Simulation summary

According to DFT (PBEsol), wz-AlN with a cation-site Nd concentration of 16.7% (fully relaxed, single Al₄₀Nd₈N₄₈ SQS) (remark: the same calculation in r2SCAN+rVV10 missed its lab check) has a k_t² of 6.3 %. At the DFT (PBEsol) level, (Na, In)-codoped w-ZnO with Na on 8.33% and In on 8.33% of cation sites (fully relaxed, single Zn₄₀Na₄In₄O₄₈ SQS) (remark: not checked against measurements; the gap is narrow, which makes responses unsure) shows a k_t² of 8.8 %. At the r2SCAN meta-GGA level, wz-ZnO with a cation-site Mg concentration of 33.3% ((0001) thin film under -1% biaxial strain, one quasirandom Zn₃₂Mg₁₆O₄₈ supercell) (remark: not checked against measurements) shows a k_t² of 8.9 %. At the r2SCAN+rVV10 level, (Be, Si)-codoped w-AlN with Be on 12.5% and Si on 12.5% of cation sites (fully relaxed, single Al₃₆Be₆Si₆N₄₈ SQS) (remark: this method missed its lab check) shows a k_t² of 4.5 %. According to r2SCAN+rVV10, wurtzite Ga0.75Sc0.25N with B on 16.7% of the cation sites (stress-free, one quasi-random Ga28Sc12B8N48 cell) (remark: not checked against measurements) has a k_t² of 6.1 %. According to DFT-LDA, (Zn, Ti)-codoped w-GaN with Zn on 25% and Ti on 25% of cation sites (fully relaxed, single Ga₂₄Zn₁₂Ti₁₂N₄₈ SQS) (remark: not checked against measurements) has a k_t² of 3.3 %. At the r2SCAN+rVV10 level, wurtzite AlN with Zr on 6.25% of the cation sites and compensating vacancies on 2.08% of the cation sites (stress-free, one quasi-random Al44Zr3N48 cell) (remark: this method missed its lab check) shows a k_t² of 11.7 %. At the DFT-LDA level, wurtzite AlN with Zn on 16.7% of the cation sites and Ti on 16.7% of the cation sites ((0001) film at -2% biaxial strain, one quasi-random Al32Zn8Ti8N48 cell) (remark: the same calculation in r2SCAN+rVV10 missed its lab check) shows a k_t² of 4.0 %. At the r2SCAN+rVV10 level, wz-GaN with a cation-site La concentration of 8.33% ((0001) thin film under +1% biaxial strain, one quasirandom Ga₄₄La₄N₄₈ supercell) (remark: not checked against measurements) shows a k_t² of 2.9 %. According to r2SCAN+rVV10, wurtzite Al₀.₇₅Sc₀.₂₅N with Zn on 8.33% of the cation sites and O on 8.33% of the anion sites (fully relaxed, single Al₃₂Sc₁₂Zn₄N₄₄O₄ SQS) (remark: this method missed its lab check) has a k_t² of 17.4 %. According to r2SCAN meta-GGA, wurtzite GaN with Sc on 50% of the cation sites ((0001) film at +3% biaxial strain, one quasi-random Ga24Sc24N48 cell) (remark: not checked against measurements) has a k_t² of 41.1 %. According to DFT-LDA, wurtzite GaN with In on 8.33% of the cation sites ((0001) film at +3% biaxial strain, one quasi-random Ga44In4N48 cell) (remark: not checked against measurements) has a k_t² of 4.3 %. At the r2SCAN+rVV10 level, (Zn, Si)-codoped w-GaN with Zn on 12.5% and Si on 12.5% of cation sites (fully relaxed, single Ga₃₆Zn₆Si₆N₄₈ SQS) (remark: not checked against measurements) shows a k_t² of 1.4 %. According to r2SCAN meta-GGA, wurtzite GaN with Ca on 8.33% of the cation sites and Hf on 8.33% of the cation sites ((0001) film at -2% biaxial strain, one quasi-random Ga40Ca4Hf4N48 cell) (remark: not checked against measurements) has a k_t² of 1.3 %. At the r2SCAN+rVV10 level, (Li, P)-codoped w-AlN with Li on 16.7% and P on 16.7% of cation sites (fully relaxed, single Al₃₂Li₈P₈N₄₈ SQS) (remark: this method missed its lab check) shows a k_t² of 9.7 %. According to HSE06 hybrid DFT, wz-ZnO with a cation-site Cd concentration of 41.7% (fully relaxed, single Zn₂₈Cd₂₀O₄₈ SQS) (remark: not checked against measurements) has a k_t² of 9.7 %. According to r2SCAN+rVV10, (Ca, Hf)-codoped w-GaN with Ca on 8.33% and Hf on 8.33% of cation sites (fully relaxed, single Ga₄₀Ca₄Hf₄N₄₈ SQS) (remark: not checked against measurements) has a k_t² of 3.8 %. At the DFT-LDA level, wurtzite AlN with Zn on 8.33% of the cation sites and Si on 8.33% of the cation sites (stress-free, one quasi-random Al40Zn4Si4N48 cell) (remark: the same calculation in r2SCAN+rVV10 missed its lab check) shows a k_t² of 6.8 %. According to r2SCAN+rVV10, (Ca, Si)-codoped w-AlN with Ca on 25% and Si on 25% of cation sites (fully relaxed, single Al₂₄Ca₁₂Si₁₂N₄₈ SQS) (remark: this method missed its lab check; functionals disagree widely) has a k_t² of 3.3 %. At the DFT (PBEsol) level, wurtzite Al0.75Sc0.25N with Si on 4.17% of the cation sites and C on 4.17% of the anion sites (stress-free, one quasi-random Al34Sc12Si2C2N46 cell) (remark: the same calculation in r2SCAN+rVV10 missed its lab check) shows a k_t² of 20.0 %. At the r2SCAN+rVV10 level, wz-AlN with a cation-site Gd concentration of 8.33% ((0001) thin film under -1% biaxial strain, one quasirandom Al₄₄Gd₄N₄₈ supercell) (remark: this method missed its lab check) shows a k_t² of 5.9 %. According to DFT (PBEsol), wurtzite-type AlN with scandium on 41.7% of the cation sites, filling adjoining basal planes sequentially (fully relaxed Al₂₈Sc₂₀N₄₈ supercell) (remark: the same calculation in r2SCAN+rVV10 missed its lab check) has a k_t² of 12.9 %. At the r2SCAN meta-GGA level, cation-deficient wurtzite Zn₀.₆₇Mg₀.₃₃O with 4.17% of cation sites vacant to compensate Y on 8.33% of cation sites (fully relaxed, single Zn₂₆Mg₁₆Y₄O₄₈ SQS) (remark: not checked against measurements) shows a k_t² of 13.0 %. At the r2SCAN+rVV10 level, wz-Al₀.₆₇Sc₀.₃₃N with a cation-site La concentration of 16.7% ((0001) thin film under -3% biaxial strain, one quasirandom Al₂₄Sc₁₆La₈N₄₈ supercell) (remark: this method missed its lab check) shows a k_t² of 7.6 %.